Simulation summary

With r2SCAN with HSE06 band edges, we obtain for a missing Ti atom in titanium(IV) oxide-II [Pbcn] (under the most favorable growth conditions for the defect) a formation energy with Fermi level in mid gap of 3.49 eV.
With r2SCAN with HSE06 band edges, we obtain for the O self-interstitial in Bi2O3 (bismuth sesquioxide) [P-421c] (under the most favorable growth conditions for the defect) (remark: further charges may be stable) a formation energy with Fermi level in mid gap of 1.40 eV.
Calculations on C at the P position in SnMgP2 [I-42d] (under the most favorable growth conditions for the defect) with r2SCAN with HSE06 band edges (remark: further charges may be stable) yield a formation energy with Fermi level in mid gap of 2.75 eV.
With r2SCAN with HSE06 band edges, we obtain for the H interstitial in orthorhombic yttrium(III) fluoride [Pnma] (under the most favorable growth conditions for the defect) a formation energy with Fermi level in mid gap of 1.88 eV.